Simulation summary

We ran B2GP-PLYP-D3(BJ)//ωB97X-D3(BJ) on gaseous BH(tBu)2 (name: bis(tert-butyl)borane) and found that its vertical ionization potential is 9.46 eV and its adiabatic IE is 8.81 eV.
We ran r2SCAN-D4//ωB97X-D3(BJ) on gaseous Co(iPr-amd)2 (name: bis(N,N'-diisopropylacetamidinato)cobalt) (remark: not checked against measurements; not a one-electron transition, so may not be a spectrum's first strong band) and found that its vertical ionization potential is 6.08 eV.
We ran r2SCAN-D4//ωB97X-D3(BJ) on gaseous Co(NH2)(cod) (name: amido(1,5-cyclooctadiene)cobalt) (remark: not checked against measurements) and found that its vertical ionization potential is 6.71 eV, its adiabatic IE is 6.13 eV, its adiabatic electron affinity E_ea is 0.72 eV and its vertical detachment energy of the anion is 0.70 eV.
When gaseous CoCl2(thf) (name: dichloro(tetrahydrofuran)cobalt) is calculated with ωB97M-V//ωB97X-D3(BJ) (remark: not checked against measurements), the vertical ionization potential is 9.48 eV, the adiabatic IE is 9.00 eV, the vertical EA is 1.23 eV, the adiabatic electron affinity (anion is a weakly bound complex of fragments) is 1.83 eV and the E(neutral) − E(anion) at the optimised anion geometry (weakly bound fragments) is 2.98 eV.
When gaseous Si(OMe)3(acac) (name: (acetylacetonato)trimethoxysilane) is calculated with B2GP-PLYP-D3(BJ)//ωB97X-D3(BJ) (remark: not checked against measurements), the vertical ionization potential is 9.15 eV, the adiabatic IE is 8.11 eV, the vertical EA is 0.09 eV, the adiabatic electron affinity E_ea is 0.70 eV and the vertical detachment energy of the anion is 1.15 eV.
When gaseous Ga(SMe)3 (name: tris(methanethiolato)gallium) is calculated with CCSD(T)//ωB97X-D3(BJ) (remark: not checked against measurements), the vertical ionization potential is 8.99 eV, the adiabatic IE is 8.71 eV, the adiabatic electron affinity E_ea is 0.82 eV and the vertical detachment energy of the anion is 2.07 eV.
We ran ωB97M-V//ωB97X-D3(BJ) on gaseous TeCl(NHtBu) (name: (tert-butylamido)chlorotellurium) (remark: not checked against measurements) and found that its vertical ionization potential is 8.24 eV, its vertical EA is 0.11 eV and its adiabatic electron affinity E_ea is 1.47 eV.
We ran CCSD(T)//ωB97X-D3(BJ) on gaseous BCl(NMe2)2 (name: chlorobis(dimethylamino)borane) and found that its vertical ionization potential is 8.23 eV.
When gaseous PMe2(NiPr2) (name: (diisopropylamino)dimethylphosphine) is calculated with ωB97M-V//ωB97X-D3(BJ) (remark: not checked against measurements), the vertical ionization potential is 7.77 eV and the adiabatic IE is 7.05 eV.
When gaseous Mg(EtCp)(OH) (name: (ethylcyclopentadienyl)(hydroxo)magnesium) is calculated with CCSD(T)//ωB97X-D3(BJ) (remark: not checked against measurements), the vertical ionization potential is 8.56 eV and the adiabatic IE is 8.17 eV.
When gaseous Fe(NO)2 (name: dinitrosyliron) is calculated with PBE0-D3(BJ)//ωB97X-D3(BJ) (remark: not checked against measurements), the vertical ionization potential is 8.49 eV, the adiabatic electron affinity E_ea is 1.59 eV and the vertical detachment energy of the anion is 1.66 eV.
When gaseous Ru(CO)2(tBu-dad) (name: dicarbonyl(1,4-di-tert-butyl-1,4-diazabutadiene)ruthenium) is calculated with PBE0-D3(BJ)//ωB97X-D3(BJ) (remark: not checked against measurements; a ground state's spin is unsure), the vertical ionization potential is 6.01 eV, the adiabatic IE is 5.80 eV, the vertical EA is 1.50 eV and the adiabatic electron affinity E_ea is 1.70 eV.
We ran PBE0-D3(BJ)//ωB97X-D3(BJ) on gaseous Fe(chd)(CO)3 (name: tricarbonyl(1,3-cyclohexadiene)iron) (remark: not checked against measurements; the double hybrid and the other functionals disagree) and found that its vertical ionization potential is 7.87 eV, its adiabatic IE is 7.27 eV, its AEA with rearrangement upon electron attachment is 0.90 eV and its vertical electron detachment energy of the rearranged anion is 2.55 eV.
When gaseous BCl2(StBu) (name: (tert-butanethiolato)dichloroborane) is calculated with CCSD(T)//ωB97X-D3(BJ) (remark: not checked against measurements), the vertical ionization potential is 9.69 eV, the adiabatic IE is 9.20 eV, the adiabatic electron affinity E_ea is 0.28 eV and the vertical detachment energy of the anion is 1.35 eV.
We ran CCSD(T)//ωB97X-D3(BJ) on gaseous Zn(Me-amd) (name: (N,N'-dimethylacetamidinato)zinc) (remark: not checked against measurements) and found that its vertical ionization potential is 6.78 eV, its adiabatic IE is 6.51 eV, its vertical EA is 0.64 eV, its AEA with rearrangement upon electron attachment is 1.31 eV and its vertical electron detachment energy of the rearranged anion is 2.50 eV.
When gaseous ZnMe2(SMe2) (name: (dimethyl sulfide)dimethylzinc) is calculated with CCSD(T)//ωB97X-D3(BJ) (remark: not checked against measurements), the vertical ionization potential is 8.77 eV and the adiabatic IE is 7.78 eV.
We ran CCSD(T)//ωB97X-D3(BJ) on gaseous SeMe(OSiMe3) (name: methyl(trimethylsiloxo)selenium) (remark: not checked against measurements) and found that its vertical ionization potential is 8.29 eV, its adiabatic IE is 7.79 eV and its adiabatic electron affinity E_ea is 0.73 eV.
When gaseous Cr(CO)5(NCMe) (name: (acetonitrile)pentacarbonylchromium) is calculated with PBE0-D3(BJ)//ωB97X-D3(BJ) (remark: not checked against measurements; the double hybrid and the other functionals disagree), the vertical ionization potential is 7.35 eV and the adiabatic IE is 7.09 eV.
When gaseous MgCp(iPr) (name: (cyclopentadienyl)(isopropyl)magnesium) is calculated with B2GP-PLYP-D3(BJ)//ωB97X-D3(BJ) (remark: not checked against measurements), the vertical ionization potential is 7.98 eV and the adiabatic IE is 7.23 eV.
When gaseous Pd(NH2)(acac) (name: (acetylacetonato)(amido)palladium) is calculated with B2GP-PLYP-D3(BJ)//ωB97X-D3(BJ) (remark: not checked against measurements; spin-contaminated), the vertical ionization potential is 8.43 eV and the vertical detachment energy of the anion is 2.46 eV.
When gaseous IrCp(NCMe) (name: (acetonitrile)(cyclopentadienyl)iridium) is calculated with B2GP-PLYP-D3(BJ)//ωB97X-D3(BJ) (remark: not checked against measurements), the vertical ionization potential is 7.75 eV, the IP_ad (cation rearranges during geometry optimization) is 6.94 eV, the vertical EA is 0.20 eV and the vertical detachment energy of the anion is 0.78 eV.
When gaseous Mo(vtms)(CO)5 (name: pentacarbonyl(vinyltrimethylsilane)molybdenum) is calculated with r2SCAN-D4//ωB97X-D3(BJ) (remark: not checked against measurements), the vertical ionization potential is 8.01 eV, the adiabatic IE is 7.82 eV, the adiabatic electron affinity (anion is a weakly bound complex of fragments) is 1.12 eV and the E(neutral) − E(anion) at the optimised anion geometry (weakly bound fragments) is 2.21 eV.
When gaseous Hf(NMe2)3(OAc) (name: (acetato)tris(dimethylamido)hafnium) is calculated with PBE0-D3(BJ)//ωB97X-D3(BJ) (remark: not checked against measurements), the vertical ionization potential is 7.13 eV and the adiabatic IE is 6.59 eV.
When gaseous SiF3(hmds) (name: (bis(trimethylsilyl)amino)trifluorosilane) is calculated with r2SCAN-D4//ωB97X-D3(BJ) (remark: not checked against measurements), the vertical ionization potential is 8.95 eV and the adiabatic IE is 8.60 eV.